## Cu$_5$Ni (Cmmm), external pressure of 2.5 GPa
r2SCAN results
longest center-to-vertex distance in the Ni coordination polyhedron: 2.506 angstrom
dilatation ΔV/V: -1.382 %

## Fe$_2$SrO$_4$ (Imma)
SevenNet-l3i5 (machine-learned potential) results
K$_0$: 128 GPa

## Pt7Co (I4/mmm)
r2SCAN-L results
remark: not the ground state
magnetic moment: 0.0 μB per atom

## Ga$_3$Fe (P4$_2$/mnm), [100], [001] shear strain component = +2.25%
HSE06 results
computed electronic band gap: 0.9 eV

## Zn$_2$Ag$_2$Sr$_3$Sb$_4$ (P$\bar{3}$m1)
SOGGA results
formation energy from the elements: -0.6 eV/atom

## Sc$_2$C (P$\bar{3}$m1), external pressure of 4 GPa
r2SCAN results
DOS within ~0.2 eV of E$_F$: 0.722 states/eV per atom
average electron speed at the Fermi level: 2.184 10⁵ m/s

## ordered AlAs$_{0.375}$Sb$_{0.625}$ (R3m), external pressure of 4 GPa
r2SCAN results
electron band mass: 0.36 m_0

## ordered InBr$_{0.8}$I$_{0.2}$ (C2/m)
PET-MAD-S 1.6 (machine-learned potential) results
Hill shear modulus: 4.99 GPa
VRH Young's modulus: 13.64 GPa
Poisson's ratio (Hill): 0.367
aggregate compressional wave velocity V$_P$: 2.281 km/s
polycrystalline transverse sound velocity: 1.045 km/s
Θ$_D$ (elastic): 105.1 K

## Ni$_2$PtCo$_3$W$_2$ (Pmm2), fixed Fe$_2$Co$_3$PtNi$_2$ cell
LDA results
DOS within ~0.2 eV of E$_F$: 0.798 states/eV per atom

## YTi4Mn5 (P4/mmm)
PET-OMat-S (machine-learned potential) results
frequency of the lowest Γ-point optical mode (negative values denote imaginary frequencies): 52.42 cm-1

## CoZr$_2$Si$_2$ (C2/m), +1.5% axial strain in the [001] direction
PBEsol results
volume: 16 Å3/atom

## ZnSr$_4$ (I4/mmm)
r2SCAN results
volume: 45 Å3/atom

## HfAu8 (I4/mmm)
MACE-MPA-0 (machine-learned potential) results
volume: 18 Å3/atom

## Cu$_2$MgSSiTe$_3$ (Pc, No. 7)
r2SCAN results
remark: doubtful
harmonic mean of the directional hole effective masses: 0.493 m_0

## Rb2NaTa3O9 (P-3m1)
r2SCAN results
cell length a: 5.674 angstrom
c: 6.936 angstrom
ρ: 7.564 g cm⁻³
mean nearest-neighbor separation: 2.168 angstrom

## Pb₄SSeTe₂ (P4/mmm, #123)
r2SCAN results
volume: 32 Å3/atom